Calculations on lone Ga adatom on a suspended 1T-PtSe2 sheet, one layer thick, with a single Pt vacancy with RPBE on r2SCAN+rVV10 geometries (remark: the same calculation in r2SCAN+rVV10 missed its lab check) yield an energy of the transition state for crossing the sheet, with the free atom as zero of -1.39 eV and an energy at the through-sheet saddle point with respect to an adatom on the defect-free sheet of -0.18 eV. Calculations on lone Zn adatom on a suspended 1T-PtSe2 sheet, one layer thick, with a single Pt vacancy with HSE06+rVV10 on r2SCAN+rVV10 geometries (remark: the same calculation in r2SCAN+rVV10 missed its lab check; may not be converged; the highest hop lies on one face, not in the crossing) yield an energy of the transition state for crossing the sheet, with the free atom as zero of -0.28 eV and an energy at the through-sheet saddle point with respect to an adatom on the defect-free sheet of -0.09 eV.